Simulation summary

the gas-phase protolysis SiH3N(CH3)2 + H2O2 → SiH2(N(CH3)2)(OOH) + H2 by transition-state theory with Eckart tunneling on PW6B95-D3(BJ)//ωB97X-D3(BJ) (remark: the same calculation in ωB97M-V missed its lab check on rates) -> log10 of the rate constant in cm³ molecule⁻¹ s⁻¹ (100 °C, high-pressure limit) -32.1, log10 of the rate constant in cm³ molecule⁻¹ s⁻¹ (200 °C, high-pressure limit) -28.4, log10 of the rate constant in cm³ molecule⁻¹ s⁻¹ (300 °C, high-pressure limit) -26.0, log10 of the rate constant in cm³ molecule⁻¹ s⁻¹ (400 °C, high-pressure limit) -24.2
the aqueous cleavage of the Si-H bond of Si(GeH3)3-H (a cluster model of SiGe) by water (helped by NH3), 3 further explicit waters, etchant at 1 mol/L, associative path by PBE0-D3(BJ)/SMD//B3LYP-D4 (remark: this method missed its lab check; the change with temperature is unreliable) -> log10 of the Eyring rate per bond in s⁻¹ (80 °C, 1 mol/L of etchant) -3.3
indium gallium zinc oxide [R3m], substitutional nitrogen impurity at the oxygen site (NO), ordered arrangement assumed, charge q = -1, O-site local environment: 3 × Ga, 1 × Zn by HSE06 (partly with r2SCAN force constants) + T-matrix (remark: not checked against measurements; the defect's scattering is probably a little low; a charged defect's resonance can depend on the cell's size; the real, disordered material conducts heat much less well) -> lowest resonant phonon-scattering frequency (sharp or broad, from the scattering phase shifts) 2.5 THz
amorphous In-Ga mixed oxide with a molar In-to-Ga ratio of 1:2, Ga atom (bonded to 5 O; 2.42 Å from the defect) at an O vacancy (charge +2; the missing O was bonded to 1 In and 2 Ga; nearest metals Ga at 2.1 Å, Ga at 2.4 Å, Ga at 2.8 Å, In at 3.2 Å and Ga at 3.4 Å) by r2SCAN meta-GGA (remark: not checked against measurements; a learned potential made the glass; includes a lasting rearrangement of the glass; without the cell's charged background, about 0.2 eV higher per unit of positive charge; with the core hole its sign may differ) -> initial-state Ga 1s binding-energy shift (relative to its element's mean in the defect-free film) 0.24 eV, initial-state Ga 1s binding-energy shift (relative to the same atom without the defect) -0.08 eV